At the rVV10 level, a two-dimensional (2D) nanosheet of ZrS2 in R-3m, No. 166 (1L nanosheet) shows a cleavage energy of 0.34 J m⁻².
According to LDA+U, the (110) face of YNiF5 in C2/c, No. 15 (t_film = 10.1 Å) (remark: not the ground state; doubtful: it includes the strain energy of another functional's geometry) has a surface formation energy of 0.91 J m⁻².
According to HSE06, K2CaBr4 in C2/m, No. 12 has a shortest nearest-neighbor distance of 2.855 Å.
At the PET-MAD-S 1.6 (machine-learned potential) level, Zr6C5 in C2/m, No. 12 shows an isotropic shear modulus μ (Hill approximation) of 126.9 GPa, a VRH Young's modulus of 303.2 GPa, a ν_VRH of 0.195, a polycrystalline longitudinal sound velocity of 7.255 km s⁻¹, a polycrystalline shear wave velocity of 4.467 km s⁻¹ and a Debye temperature derived from elastic moduli of 602.9 K.
According to PBEsol, Y4Mg6Si3Ge in P1, No. 1 has a formation energy from the elements of -0.50 eV/atom.
According to DD-RSH-CAM, a vanadium atom occupying a Ge lattice site in half-Heusler TiPtGe in F-43m, No. 216 (doped with 25% vanadium) (remark: doubtful) has a calculated largest E_g near the Fermi energy of 0.282 eV, a calculated electronic gap between occupied and empty levels of 0.000 eV and a net spin magnetisation per cell of 3 μB.
According to WC, La6BiSb3Te2 in P-1, No. 2 has a density of states N(E) averaged over approximately E_F ± 0.4 eV of 0.392 states/eV per atom.
At the SCAN+rVV10 level, a Ba atom occupying a Rb lattice site in RbKAuSb in P2_1/m, No. 11 (site fraction 1/8) (remark: doubtful: it includes the strain energy of another functional's geometry) shows a substitution energy E_sub of -0.03 eV.
At the PBEsol level, a (110)-oriented film of LaY3In2 (t_film ≈ 9 Å, surface ∥ parent {10-10}_hex, Al replacing the outermost In) shows a work function Φ of 3.50 eV.
According to LDA, a two-dimensional (2D) nanosheet of NbSe5 in Cmcm, No. 63 (2 ML) has a density of states N(E) averaged over approximately E_F ± 0.2 eV of 0.322 states/eV per atom.
At the HSE06 level, N substituting for O (site 2 of 5) in MgZn4O5 in R3m (1 in 20) (remark: doubtful: it includes the strain energy of another functional's geometry) shows a substitution energy E_sub of 5.44 eV.
At the optB88-vdW level, Y5Co2Pt in Fmmm, No. 69 shows a density of states N(E) averaged over approximately E_F ± 0.4 eV of 0.932 states/eV per atom.
At the r2SCAN level, In3GaAl2N4P2 in C2, No. 5 shows a density of states N(E) averaged over approximately E_F ± 0.4 eV of 0.064 states/eV per atom and an excess enthalpy over a mechanical mixture of Imm2 Ga2AlN2P and Imm2 In2AlN2P of 10.63 meV atom⁻¹.
At the mTASK level, the (111) surface of UN2 in Fm-3m (12.1 Å film) shows an EA of 3.90 eV.
According to LDA, the (10-11) surface of hexagonal diamond Si in P63/mmc (4.4 Å film, hydrogen-capped) has an ionization energy of 5.20 eV.
According to LAK, an Ag atom occupying a Zn lattice site in Mg2ZnO3 in P-3m1, No. 164 (site fraction 1/4) has a calculated largest E_g near the Fermi energy of 1.979 eV and a calculated electronic gap between occupied and empty levels of 0.581 eV.